compound & symmetry & functional & remark & result \\
\hline
Co₂NbYSb₂ & Pmn2₁ & DFT (r2SCAN) & - & formation energy relative to the convex hull 69 meV atom⁻¹; cohesive energy E_c 4.76 eV per atom; density 7.89 g/cm^3; energy of formation including the spin-orbit interaction -0.575 eV per atom \\
LaLi₃I₆ & C2 & r²SCAN+rVV10 & - & hole effective mass at 19° from the c* axis 0.96 m_e; hole effective mass m_h* at 19° from [100] 2.0 m_e; effective hole mass parallel to b 4.1 m_e \\
Sn₃Ga₂ & R3̄c & DFT (r2SCAN) & - & Ga 4s electron count per atom (filled states) 1.3; centroid of the occupied Ga 4s PDOS (E_F = 0) -5.89 eV; Ga 4p electron count per atom (filled states) 2.0; centroid of the occupied Ga 4p PDOS (E_F = 0) -3.99 eV; Sn 5s electron count per atom (filled states) 1.5; centroid of the occupied Sn 5s PDOS (E_F = 0) -6.61 eV \\
RbMnAsO & Pmc21 & DFT (r2SCAN) & - & electron effective mass along the c axis 0.21 m_e; electron effective mass m_e* along the a direction 2.1 m_e; electron effective mass m_e* along the b direction 3.7 m_e \\
CuTiPSe5 & P-1 & r²SCAN+rVV10 & - & C11 100 GPa; C12 7.5 GPa; C13 12.5 GPa; C22 28.3 GPa; C23 10.1 GPa; C33 51.0 GPa \\
Ga₂In₈Mg & Cmmm & DFT (r2SCAN) & - & 450 nm reflectance 89 %; 550 nm reflectance 89 %; 633 nm reflectance 89 %; 650 nm reflectance 89 % \\
RhNi₅Sc₆ & Cmmm & DFT (r2SCAN) & - & optical absorption per unit volume of a small spherical particle in water between 400 and 700 nm 21 μm²/μm³; optical absorption per unit volume of a small spherical particle in water between 700 and 1350 nm 8.6 μm²/μm³ \\
LaAu2In & Pmmn & DFT (r2SCAN) & metallic, and in good metals electrons carry most of the heat & Pugh's ratio B/G 6.35; longitudinal sound velocity 2.84 km s⁻¹; v_t 1.03 km s⁻¹; mean acoustic wave velocity 1.17 km s⁻¹; Θ_D 121 K; minimum phonon thermal conductivity 0.33 W/(m·K) \\
NbTlOBr₄ & C2 & hybrid DFT (HSE06) & - & theoretical lowest direct bandgap 2.10 eV; theoretical fundamental gap including spin–orbit effects 1.72 eV; theoretical SOC-corrected minimum direct gap 2.05 eV \\
GdFrTe₄ & P4/nbm & r²SCAN+rVV10 & - & antiferromagnetic ordering temperature 2.8 K; T_MFA 7.3 K; paramagnetic Curie–Weiss temperature -16 K; bandwidth of spin-wave excitations 0.85 meV; fastest spin-wave speed 0.62 km s⁻¹ \\
AlCdLa₃S₇ & P6₃ & hybrid DFT (HSE06) & - & theoretical VBM–CBM gap 3.3 eV \\
ZrMgGe & Pnma & DFT (r2SCAN) & - & resistivity × MFP, worst axis 35.3 ×10⁻¹⁶ Ω m² \\